Si(111), with one H on each top Si atom, etch step (*Si)3SiF + HCl(g) → (*Si)2SiClF + *SiH (HCl breaking the Si-Si back bond), 1.15 nm² cell by r2SCAN+rVV10 (remark: not checked against measurements) → adsorption energy before reaction (negative if bound) -0.21 eV, reaction energy (from the separated reactants to the product) -0.19 eV
hydroxylated (101) face of α-cristobalite (SiO2) bearing 4.9 Q³ silanols per nm², etch step (*O)3Si(OH) + H3PO4(g) → (*O)2Si(OH)(OPO(OH)2) + *OH (H3PO4 breaking the Si-O back bond), lateral cell size: 1.63 nm² by HSE06-D3(BJ)//r2SCAN+rVV10 with a ωB97M-V cluster correction (remark: not checked against measurements) → adsorption energy before reaction (negative if bound) -1.34 eV, reaction energy (from the separated reactants to the product) -0.13 eV